Simulation summary

With r2SCAN, we obtain for PtLi2K3F9 (P-3m1, #164) a zz component of the Li electric-field-gradient tensor in its principal axis system of 0.197 ×10²¹ V/m², an EFG asymmetry parameter η at the Li site of 0.00, a Li NQCC (absolute value) of 0.191 MHz and a max. NQR freq. (Li) of 0.095 MHz.
With r2SCAN, we obtain for V4CuGaC2 (P-6m2) a Bader partial charge averaged over V sites of 1.23 e, a Bader partial charge averaged over Cu sites of -0.68 e, a Bader partial charge averaged over Ga sites of -0.64 e and a Bader partial charge averaged over C sites of -1.79 e.
With r2SCAN, we obtain for AuPd3 (I4/mmm, #139) an ε2 at 3 eV excluding the intraband (Drude) term of 9.9 and an ε2 at 5 eV excluding the intraband (Drude) term of 4.9.
With r2SCAN, we obtain for CoFeSb6 (C2/m, #12) a density of states at the Fermi level of 0.052 per eV per atom.